First-principles data

Task: estimate the GGA-PBEsol result for KBaSb (space group F-43m).
Answer: νH 0.297, longitudinal wave velocity of the polycrystalline aggregate 3.033 km s⁻¹, transverse elastic wave velocity in the polycrystal 1.631 km s⁻¹ and Debye temperature from elastic wave velocities 152.6 K

Q: What does HSE06 give for BaMg (space group No. 51)?
A: The νH is 0.189, the longitudinal wave velocity of the polycrystalline aggregate is 3.209 km s⁻¹, the transverse elastic wave velocity in the polycrystal is 1.988 km s⁻¹ and the Debye temperature from elastic wave velocities is 187.1 K.

Q: What does GGA-PBEsol give for Cs2InCrI6 (space group No. 225) (remark: not the ground state)?
A: The νH is 0.294, the longitudinal wave velocity of the polycrystalline aggregate is 2.448 km s⁻¹, the transverse elastic wave velocity in the polycrystal is 1.322 km s⁻¹ and the Debye temperature from elastic wave velocities is 127.8 K.

Task: estimate the PBEsol+D3(BJ) result for SrAlO3 (space group Pm-3m).
Answer: νH 0.294, longitudinal wave velocity of the polycrystalline aggregate 7.450 km s⁻¹, transverse elastic wave velocity in the polycrystal 4.026 km s⁻¹ and Debye temperature from elastic wave velocities 607.5 K

Task: estimate the r²SCAN result for Ca4Ru4B3C (space group No. 107) (remark: doubtful).
Answer: νH 0.231

Task: estimate the r²SCAN result for MnPd3Pt2 (space group No. 5) (remark: not the ground state).
Answer: νH 0.354, longitudinal wave velocity of the polycrystalline aggregate 4.448 km s⁻¹, transverse elastic wave velocity in the polycrystal 2.115 km s⁻¹ and Debye temperature from elastic wave velocities 287.2 K

Task: estimate the GGA-PBEsol result for Rb3CrH6 (space group No. 225).
Answer: νH 0.252, longitudinal wave velocity of the polycrystalline aggregate 3.615 km s⁻¹, transverse elastic wave velocity in the polycrystal 2.081 km s⁻¹ and Debye temperature from elastic wave velocities 269.5 K

Q: What does GGA-PBEsol give for BaSrMgH6 (space group No. 156)?
A: The νH is 0.184, the longitudinal wave velocity of the polycrystalline aggregate is 5.009 km s⁻¹, the transverse elastic wave velocity in the polycrystal is 3.117 km s⁻¹ and the Debye temperature from elastic wave velocities is 438.2 K.

Q: What does HSE06 give for L12 MgPt3?
A: The νH is 0.304, the longitudinal wave velocity of the polycrystalline aggregate is 4.408 km s⁻¹, the transverse elastic wave velocity in the polycrystal is 2.339 km s⁻¹ and the Debye temperature from elastic wave velocities is 315.2 K.

Q: What does GGA-PBEsol give for Gd2Co2Pb5Si (space group Amm2)?
A: The νH is 0.388, the longitudinal wave velocity of the polycrystalline aggregate is 2.996 km s⁻¹, the transverse elastic wave velocity in the polycrystal is 1.284 km s⁻¹ and the Debye temperature from elastic wave velocities is 151.3 K.

Task: estimate the GGA-PBEsol result for Cu3SbS4 (space group No. 215).
Answer: νH 0.363

Q: What does r²SCAN give for ScPt4Au (space group No. 216)?
A: The νH is 0.334, the longitudinal wave velocity of the polycrystalline aggregate is 4.282 km s⁻¹, the transverse elastic wave velocity in the polycrystal is 2.141 km s⁻¹ and the Debye temperature from elastic wave velocities is 277.8 K.

Q: What does GGA-PBEsol give for In2CrAlO6 (space group No. 146)?
A: The νH is 0.286, the longitudinal wave velocity of the polycrystalline aggregate is 6.953 km s⁻¹, the transverse elastic wave velocity in the polycrystal is 3.806 km s⁻¹ and the Debye temperature from elastic wave velocities is 576.2 K.

Q: What does SevenNet-0 (machine-learned potential) give for LuAlH6 (space group Fm-3m)?
A: The νH is 0.307, the longitudinal wave velocity of the polycrystalline aggregate is 5.052 km s⁻¹, the transverse elastic wave velocity in the polycrystal is 2.666 km s⁻¹ and the Debye temperature from elastic wave velocities is 373.5 K.

Q: What does GGA-PBEsol give for Co3IrGa4 (space group No. 47)?
A: The νH is 0.353, the longitudinal wave velocity of the polycrystalline aggregate is 5.195 km s⁻¹, the transverse elastic wave velocity in the polycrystal is 2.474 km s⁻¹ and the Debye temperature from elastic wave velocities is 360.5 K.

Task: estimate the GGA-PBEsol result for In3Ga (space group No. 221).
Answer: νH 0.465